Computed values

We ran DFT (r2SCAN) on orthorhombic V2WMo3 (space group Cmmm) and found that its interband ε2 at 3 eV is 22 and its interband ε2 at 5 eV is 17.
We ran DFT (r2SCAN) on AgNi2Te3 (space group P-3m1) and found that its volume per atom is 22.1 Å^3/atom.
When PbFCl-type NdOCl is calculated with DFT (r2SCAN), the modulus of rigidity is 39.9 GPa, the Young's modulus (Y) is 103 GPa, the Poisson ratio (ν) is 0.29, the D_calc is 5.82 g/cm³, the modulus of hydrostatic compression is 82.7 GPa and the universal anisotropy factor AU is 0.51.
We ran DFT (r2SCAN) on monoclinic MnNi5Rh4 (space group C2/m) and found that its plasma frequency is 4.15 eV, its root mean square (RMS) electron velocity on the Fermi surface is 2.72 ×10⁵ m/s, its ρλ is 9.66 ×10⁻¹⁶ Ω m², its smallest principal plasma frequency is 3.67 eV, its largest principal plasma frequency is 4.60 eV and its resistivity × MFP along the best axis is 8.68 ×10⁻¹⁶ Ω m².
When monoclinic CaAc2NpO6 (space group P2_1/c) is calculated with r2SCAN+U, the Ca-site Vzz is 1.28 ×10²¹ V/m², the electric field gradient asymmetry η at the calcium nucleus is 0.15, the size of the Ca NMR quadrupolar coupling CQ is 1.26 MHz, the highest Ca NQR frequency is 0.269 MHz, the Ac-site Vzz is -32.1 ×10²¹ V/m² and the electric field gradient asymmetry η at the actinium nucleus is 0.64.
When monoclinic Ag(C4H4N2)(NO2) (space group C2/c) is calculated with r2SCAN+rVV10, the formation energy from the elements is -0.03 eV per atom.
When tetragonal BaNiSn3 (space group I4mm) is calculated with DFT (r2SCAN), the ρλ product along the least favorable axis is 24.6 ×10⁻¹⁶ Ω m².
We ran DFT (r2SCAN) on monoclinic Ti3Fe4As4 (space group Pm) and found that its Ti 3d PDOS per atom integrated over occupied states is 3.0, its barycentre of the filled part of the Ti 3d band referenced to the Fermi energy is -2.29 eV, its Fe 3d PDOS per atom integrated over occupied states is 6.8, its barycentre of the filled part of the Fe 3d band referenced to the Fermi energy is -2.87 eV, its As 4s PDOS per atom integrated over occupied states is 1.6 and its barycentre of the filled part of the As 4s band referenced to the Fermi energy is -12.27 eV.